| Crystal | Symmetry | Case | Theory | Remark | Result |
|---|---|---|---|---|---|
| Al₂GaInP₄ | P4̄m2 | Bi incorporated on the P sublattice (next to 2 Al and 2 Ga), 12.5% Bi | DFT (PBE) | - | lattice constant a 4.048 Å; lattice constant c 11.44 Å; mean distance from the doped site to its 4 nearest neighbours 2.663 Å; change in volume per atom 5.778 % |
| MoS₄Se₄W₃ | Pm | P incorporated on the S sublattice (site 1 of 4), 1 in 8 | GFN1-xTB (tight binding) | doubtful: it relaxed to a cell whose proportions differ from the given one's by over 8% | calculated widest gap near the Fermi level 0.312 eV; calculated gap between filled and empty levels 0.000 eV |
| AlCo₃Pt₂ | P2/m | Zn incorporated on the Pt sublattice (site 1 of 3), 12.5% Zn | DFT (PBE) | - | density of states within about 0.4 eV of the Fermi level 1.182 states/eV per atom; spin polarisation near the Fermi level -62.83 %; net spin moment of the cell 18.85 μB; largest spin moment on one atom 1.534 μB |
| AlGaIn₂O₆ | P6̄m2 | neutral vacancy on the O sublattice (next to 3 Ga), 30-atom cell | DFT (PBEsol) | - | mean outward shift of the defect site's first shell of neighbours -0.102 Å; largest shift of a host atom 0.103 Å |